First-principles data

compound & symmetry & theory & relative total energy ΔE of the half-Heusler structure [meV/atom] \\
\hline
tetragonal MgCuAs & P4/nmm, tetragonal & r2SCAN & 29 \\
tetragonal NaMgAs & P4/nmm, tetragonal & r2SCAN+rVV10 & 82 \\